Calculated properties

At the MACE-MPA-0 (machine-learned potential) level, Zr2CaBaO6 (Pmm2) (remark: without LO-TO splitting) shows a highest zone-center phonon frequency of 744 cm-1.
At the PBEsol level, ZnSiN2 (R3m) (remark: without LO-TO splitting) shows a highest zone-center phonon frequency of 987 cm-1.
According to MACE-MPA-0+D3(BJ) (machine-learned potential), Zr3GeO8 (C2/m) (remark: without LO-TO splitting) has a highest zone-center phonon frequency of 754 cm-1.
According to PBEsol, antifluorite Na2O (ε_biax = +2.4% in the (110) plane, all other strains zero) (remark: without LO-TO splitting) has a highest zone-center phonon frequency of 266 cm-1.
At the LDA level, ordered Cd0.5Zn0.5S (P-4m2) (keeping the CdZnSe2 lattice) (remark: without LO-TO splitting) shows a highest zone-center phonon frequency of 260 cm-1.
At the MACE-MPA-0 (machine-learned potential) level, NbTaLi2O6 (Pmm2) (remark: without LO-TO splitting) shows a highest zone-center phonon frequency of 842 cm-1.
At the GFN1-xTB (tight binding) level, Ge3Si11 (R3m) (remark: without LO-TO splitting) shows a highest zone-center phonon frequency of 443 cm-1.
At the PBEsol level, AlScCu2O4 (P-3m1) (remark: without LO-TO splitting) shows a highest zone-center phonon frequency of 761 cm-1.
At the PET-MAD-S 1.6 (machine-learned potential) level, ordered Si0.5Ge0.25Sn0.25 (Pm) (biaxially strained by +3% in the (010) plane) (remark: without LO-TO splitting) shows a highest zone-center phonon frequency of 426 cm-1.
At the optB88-vdW level, NiAs-type PtSn (P63/mmc) (-3% uniaxial strain along [11-20], other dimensions held) (remark: without LO-TO splitting) shows a highest zone-center phonon frequency of 176 cm-1.
At the PBE+D3 level, an isolated sheet of ordered GaSe0.5S0.5 (in-plane εxx = εyy = +4%) (remark: without LO-TO splitting) shows a highest zone-center phonon frequency of 313 cm-1.
At the PET-OMAD-S+D3(BJ) (machine-learned potential) level, cubic SrZrO3 (Pm-3m) (remark: without LO-TO splitting) shows a highest zone-center phonon frequency of 581 cm-1.
At the PET-OMAD-S+D3(BJ) (machine-learned potential) level, ordered W0.5Mo0.5S2 (P-6m2) (under uniaxial strain of +2% in the [11-20] direction, other dimensions fixed) (remark: without LO-TO splitting) shows a highest zone-center phonon frequency of 460 cm-1.
At the RPBE level, ordered Ge0.75Si0.25 (P-3m1) (-0.8% [0001] uniaxial strain) (remark: without LO-TO splitting) shows a highest zone-center phonon frequency of 377 cm-1.
At the PBE level, CaRh2 (Fd-3m) (at 5 GPa) (remark: without LO-TO splitting) shows a highest zone-center phonon frequency of 275 cm-1.
At the PBEsol level, an isolated sheet of ZrSe2 (remark: without LO-TO splitting) shows a highest zone-center phonon frequency of 257 cm-1.